crystal	space group	case	theory	remark	result
aqueous conversion of [Ce(C4H4O5)(H2O)6]⁺ (tricapped trigonal prismatic, doublet, ligand bound by 1 alcohol OH and 2 carboxyl O, protonated at coordinated alcohol O) to [Ce(C4H4O5)(H2O)6]⁺ (square antiprismatic, doublet, ligand bound by 2 carboxyl O, protonated at alcohol O)	-	ligand, in any protonation state: L-malate	PBE0-D3(BJ)/SMD//B3LYP-D4 with no outer waters	not checked against measurements	standard Gibbs energy change at 25 °C 5.0 kJ/mol
zinc-blende SiGe	-	vacancy on the silicon sublattice complexed with hydrogen in an interstitial position, ordered compound, not a random alloy, M_tot(q = -1) = 2 μB, M_tot(q = -2) = 1 μB	HSE06	the spin is unsure; such energies were too low in their lab check	vertical emission energy if radiative (electron capture at charge -1) 0.09 eV; vertical photoionization energy (electron release from charge -2) 0.40 eV; vertical emission energy if radiative (hole capture at charge -2) 0.69 eV; vertical photoionization energy (hole release from charge -1) 1.01 eV
grain boundary diffusion of Ti along the Σ5 (310)[001] symmetric tilt grain boundary in fcc Al	-	-	PBEsol	the same calculation in r2SCAN missed its lab check	migration barrier of the pair of substitutional Ti and a vacancy on Al sites (along [001]) 1.07 eV; migration barrier of the Ti interstitial or interstitialcy (along [001]) 1.02 eV; migration barrier of the Ti interstitial or interstitialcy (along [1-30]) 1.45 eV
Mo	Im-3m	brittle cleavage on a (100) plane containing an interstitial nitrogen layer, N coverage 2.52 atoms nm⁻² or 1 per 4 primitive 1×1 cells, no net cell charge, cleavage through a 1.58 Å interlayer gap, N on the relaxed free surface after separation	r2SCAN	r2SCAN probably overstates the clean faces' magnetism	work function (of the face with N) 3.81 eV
w-AlN	-	nitrogen-site antimony, charge -1, spin 1/2, about Cs symmetry, nucleus: Al with 3 N at 1.92 to 1.93 Å, 1 Sb at 2.41 Å and 2 Al at 2.61 to 2.63 Å, with the most spin	PBEsol on HSE06 geometries	-	quadrupole coupling eQVzz/h of ²⁷Al -4.34 MHz; net spin on the atom (in its Voronoi cell) 0.235 electrons
the aqueous equilibrium [La(H2O)9]³⁺ + C10H12N2O8⁴⁻ ⇌ [La(C10H12N2O8)(H2O)3]⁻ + 6 H2O	-	ligand, in any protonation state: ethylenediaminetetraacetate	PBE0-D3(BJ)/SMD//B3LYP-D4 with 12 explicit outer waters	the same calculation in ωB97M-V/SMD missed its lab check; the method's mean absolute error on like measurements is 3.3 log units	log10 of the binding constant at 25 °C 31.7
(101)-oriented alpha-cristobalite SiO2 with 4.9 Q3 Si-OH surface sites per nm²	-	those unreacted O-H bonds that were held in place (5 per cell) around the step O-Hf(C5H5)(NMe2)2* → O-HfH(C5H5)(NMe2)* + MeN=CH2 (earlier: HfCp(NMe2)3 binds at O-H and loses NMe2 as HNMe2), 1.6 nm² supercell	finite-field PBEsol	not checked against measurements; the product may have lower forms; each bond is taken as a local mode	summed infrared intensity of their stretches (after the step, field normal to the surface) 24 km/mol
tungsten substituting for gallium together with added hydrogen near the amorphous HfO2/amorphous InGaZnO4 interface	-	1.4 angstroms inside the InGaZnO4 (amorphous) from interface 1	r2SCAN	one site in one model; includes a wider rearrangement of the stack; an unsure charge correction; not checked against measurements	binding energy (positive if bound) relative to interstitial H 5.8 Å into the amorphous InGaZnO4 (Fermi level at the VBM of amorphous InGaZnO4) -0.13 eV; binding energy (positive if bound) relative to interstitial H 5.8 Å into the amorphous InGaZnO4 (Fermi level at mid-gap of amorphous InGaZnO4) -0.13 eV; binding energy (positive if bound) relative to interstitial H 5.8 Å into the amorphous InGaZnO4 (Fermi level at the CBM of amorphous InGaZnO4) -0.13 eV
Ag3 Sn1	Pmmn	D0a, cell axes b < c < a, [100] uniaxial tensile loading, transverse and shear stresses relaxed	r2SCAN	-	volume change (at 1% tensile strain) 0.3 %; volume change (at 2.5% tensile strain) 0.7 %; volume change (at 5% tensile strain) 1.2 %; volume change (at 7.5% tensile strain) 1.7 %; volume change (at 8.8% tensile strain) 1.9 %; volume change (at 9.3% tensile strain) 2.0 %
wurtzite GaN	-	gallium-site manganese complexed with gallium-site tin, spin state with total moment 3 μB for defect charge +2 and 4 μB for defect charge +1	HISS + one-dimensional multiphonon theory with HSE06 coupling	the pair isn't bound at some charges; such values missed their lab check badly, and real capture can be far faster	direct multiphonon capture cross-section at 300 K (hole capture at charge +1) 1.1e-16 cm²
the transition state of the gas-phase ligand exchange WH2Br3 + AlH3 → WH3Br2 + AlH2Br	-	doublet path	ωB97X-D3(BJ)	-	W-Br distance (breaking bond) 2.47 Å; W-Br Mayer bond order (breaking bond) 0.93; Al-H distance (breaking bond) 1.71 Å; Al-H Mayer bond order (breaking bond) 0.43; W-H distance (forming bond) 1.84 Å; W-H Mayer bond order (forming bond) 0.49
otherwise clean Si0.25Ge0.75(001)-2×1	-	band of the Si-H stretch of SiH bonded to two Ge and Si (2 modes per cell) at the reacting site before the step H* + H* → H2(g) (at the two atoms of one dimer (Si-H and Si-H)), 2.5 nm² supercell	r²SCAN+rVV10	-	harmonic wavenumber of the band's lowest mode 2157 cm-1; harmonic wavenumber of the band's highest mode 2169 cm-1; harmonic wavenumber (as seen by a field normal to the surface) 2166 cm-1; harmonic wavenumber (as seen by a field parallel to the surface) 2161 cm-1
amorphous multicomponent oxide with In, Ga and Zn cations in a mole ratio of 1:4:1	-	O atom (bonded to 2 Ga and 1 Zn at 1.86 to 1.92 Å), non-defective cell, melt-quench realization 4	r²SCAN with semicore states	such values missed their lab check; a learned potential made the glass	quadrupole coupling C_Q of ¹⁷O 5.39 MHz
one adsorbed Pd atom on an Ru(10-10) substrate	-	-	transition-state theory on PBEsol	the same calculation in r2SCAN+rVV10 missed its lab check on barriers	rate per path of hopping in the second easiest direction (25 °C) 5.7e-09 s⁻¹; rate per path of hopping in the second easiest direction (100 °C) 7.7e-05 s⁻¹; rate per path of hopping in the second easiest direction (250 °C) 4.0 s⁻¹; rate per path of hopping in the second easiest direction (400 °C) 1600 s⁻¹
the reaction cyclo[CCCHCHCH]* → CCHCHCHC* on Al-terminated D023-ZrAl3(110)	-	-	harmonic transition-state theory on RPBE//rev-vdW-DF2	-	log10 of the forward rate constant in s⁻¹ (200 °C) 3.5; log10 of the forward rate constant in s⁻¹ (300 °C) 5.3; log10 of the forward rate constant in s⁻¹ (400 °C) 6.5; log10 of the backward rate constant in s⁻¹ (300 °C) 10.3
amorphous In-Ga-O with In:Ga = 1:5	-	O atom (bonded to 2 In and 2 Ga at 1.96 to 2.35 Å), non-defective cell, melt-quench realization 4	r²SCAN with semicore states	such values missed their lab check; a learned potential made the glass	quadrupole coupling C_Q of ¹⁷O 3.35 MHz
amorphous Ga-Zn-O with Ga:Zn = 1:1	-	Zn atom (bonded to 4 O; 3.90 Å from the defect) at an O vacancy holding one H (charge +1; as H on metal; the missing O was bonded to 2 Ga and 1 Zn; nearest metals Ga at 1.5 Å, Ga at 2.1 Å, Zn at 2.3 Å, Ga at 3.3 Å and Ga at 3.4 Å)	HSE06 on r²SCAN geometries	such values missed their lab check; a learned potential made the glass	quadrupole coupling C_Q of ⁶⁷Zn -23.2 MHz
clean GaSb (110)	-	reaction Te (adatom) + Sb (top layer) → Te (top layer) + Sb (adatom) (an adatom's exchange into the top layer), surface cell area 1.58 nm²	r²SCAN+rVV10	-	zero-point correction to the activation barrier -0.01 eV
amorphous In-Zn oxide (In:Zn = 1:1)	-	O atom (bonded to 1 In and 3 Zn; 2.80 Å from the defect) at an O vacancy holding one H (charge -1; as H on metal; the missing O was bonded to 1 In and 3 Zn; nearest metals Zn at 2.2 Å, Zn at 2.2 Å, Zn at 2.2 Å, In at 2.3 Å and Zn at 2.7 Å)	LAK on r²SCAN geometries	such values missed their lab check; a learned potential made the glass; it may ionize in a larger cell; metals trap two of the electrons, and in HSE06 such forms are almost never as stable as charge +1; the sign means little, as η is near 1	quadrupole coupling C_Q of ¹⁷O 2.52 MHz
hydrogenated amorphous silicon, with 10% H (modelled as H12Si108)	-	reaction Si-Si + H2S → Si-SH + H-Si of one molecule with one Si-Si bond, at one 2.45 Å bond picked for a low product, with the attacked Si bonded to 1 H and 3 Si, and the leaving Si to 4 Si at angles of 109°, 119° and 122° to the bond	PBE0-D3(BJ) on r²SCAN+rVV10 geometries	a learned potential made the glass	calculated gap of the cell at Γ (before the molecule comes) 2.33 eV; calculated gap of the cell at Γ (with the molecule beside it, before it reacts) 2.34 eV; calculated gap of the cell at Γ (at the transition state) 2.30 eV; calculated gap of the cell at Γ (in the product) 2.35 eV
Si2Cl6 on an a-HfO2 slab with a surface density of 6.7 F per nm²	-	coverage 0.84 per nm², reacted: split into Si2FCl5 (with F from the surface, on Hf) and Cl (on Hf), 1 Si-Cl bond opened	r²SCAN+rVV10	not checked against measurements; one small patch, and a learned potential made the glass; the surface is metastable, as it has a lower form; other products may be lower	reactive adsorption energy from the gas (negative if exothermic) -1.21 eV
SiCl4(ad) → SiCl3(ad) + Cl(ad) on RuSi(110) (CsCl prototype, Ru/Si-terminated) with TMM precoverage 2.1 nm⁻²	-	0.97 nm² cell, tmm: trimethylenemethane	RPBE//rev-vdW-DF2	DFT didn't follow the whole path; the clean surface's value is doubtful	energy of the transition state less that on the clean surface, both relative to the gas -0.03 eV
Bi1 Sb1 Te3	P2/m	argon in an interstitial position, ordered alloy, elemental reference states for all atomic chemical potentials	r²SCAN+rVV10 with HSE06 band edges	an unsure finite-size correction; a lower state may be missing; not converged with the cell's size; not checked against measurements	formation energy with Fermi level in mid gap 1.85 eV; most stable charge with Fermi level in mid gap 0.00 e
Co diffusion along the coherent interface of Cu(111) with two sheets of h-BN	-	matched at 1:1 surface cells, rotated by 0°, BN strained by 0.7% and 0.7%	RPBE+D4	the same calculation in r2SCAN missed its lab check; an idealized interface; its electronic state is unsure; its dispersion energy is unsure	segregation energy from its most stable site in bulk Cu (negative if bound) 0.00 eV
interstitial Ti in a-SiN:H with 20 at.% H	-	energetically preferred site of each cell, arithmetic mean over cells	r²SCAN+rVV10 on r²SCAN geometries	not checked against measurements; the glass is a bond-switching model	transition level above valence band (+3/+2) 0.47 eV; transition level above valence band (+2/+1) 0.83 eV; transition level above valence band (+1/0) 2.12 eV
HF cleavage of the Si-O bond in Si(CH2OH)(OH)2-OSiH3, a cluster model of a low-k film or silane monolayer, in aqueous solution	-	extra explicit waters: 3, etchant: 1 M, mechanism: associative	ωB97M-V/SMD//B3LYP-D4	this method missed its lab check; the change with temperature is unreliable	Gibbs energy barrier at 80 °C (largest rise from the reactants or any minimum reached first) 63.3 kJ/mol; log10 of the Eyring rate per bond in s⁻¹ (80 °C, 1 mol/L of etchant) 3.5
diamond cubic Si	Fd-3m	Au on Si's site next to interstitial Fe, in its lowest form at each charge	HSE06	the spin is unsure	transition level above valence band (+1/0) 0.41 eV; pressure coefficient of the transition level's height above the valence band (+1/0) -1 meV/GPa; pressure coefficient of the transition level's depth below the conduction band (+1/0) -16 meV/GPa
bare InAs(110)	-	etch step CH3Cl(g) → CH3 (on 1 As) + Cl (on 1 In) (CH3Cl breaking its C-Cl bond), 1.57 nm² cell	r²SCAN+rVV10	charges from the smooth valence density	Bader charge of the reacting In atom at the transition state 0.88 e; Bader charge of the reacting C atom at the transition state -0.14 e; Bader charge of the reacting Cl atom at the transition state -0.48 e
gaseous NiClI	-	-	ωB97X-D3(BJ)	-	dipole moment 0.89 D
fluorinated wurtzite ZnO(10-10) (F coverage 11.9 nm⁻²)	-	surface Zn atom (bonded to O and 2 F, and to O of the adsorbate; 0.3 Å below the adsorbate-free surface's top heavy atom) beside intact adsorbed acetylacetone (enol), areal coverage of 0.75 per square nanometer	PBEsol ΔSCF on r²SCAN+rVV10 geometries	its lab check passed, but had no case like this; the surface is metastable, as it has a lower form; at best metastable, as a reacted form is lower; a bond of the surface opens	core-level Zn 2p3/2 binding-energy shift (relative to the substrate's own line) 0.57 eV
aqueous cleavage of the Si-P bond of SiH2(OH)-PH2 (a cluster model of phosphorus-doped silicon) by HF2⁻ with NH4⁺	-	3 extra explicit H2O, [preassociated etchant] = 1 M, associative mechanism	PBE0-D3(BJ)/SMD//B3LYP-D4	this method missed its lab check	Gibbs energy barrier at 25 °C (largest rise from the reactants or any minimum reached first) 53.6 kJ/mol; log10 of the Eyring rate per bond in s⁻¹ (25 °C, 1 mol/L of preassociated etchant) 3.4
gas-phase silylation Ni(tmeda)Cl2 + SiH2Cl2 → Ni(SiHCl2)(tmeda)Cl + HCl	-	tmeda: tetramethylethylenediamine	PW6B95-D3(BJ)//ωB97X-D3(BJ)	not checked against measurements	reaction enthalpy at 298 K 91.7 kJ/mol